Computed values

Crystal & Symmetry & Case & Theory & Remark & Result \\
\hline
tetragonal Al$_{5}$CoRu$_{5}$Ti & #119 & - & rSCAN & doubtful: it includes the strain energy of another functional's geometry & formation energy -0.73 eV per atom \\
cubic AlBaBr$_{6}$ & #225 & on the lattice of CaAlBr6 & DFT (r2SCAN) & - & density of states within about 0.2 eV of the Fermi energy 1.012 states/eV per atom \\